Simulation summary

Task: estimate the r2SCAN+U result for the lead iron vanadium oxide Pb2FeVO6 [I4mm].
Answer: ρ 7.78 g/cm^3

Task: estimate the r2SCAN+rVV10 result for the cesium cobalt chromium oxide Cs2CoCrO4 [I-4].
Answer: maximum local magnetic moment 2.34 μB, magnetisation μ_0M 0.08 T and energetic preference for ferromagnetism over the lowest-lying alternative ordering -87 meV per magnetic atom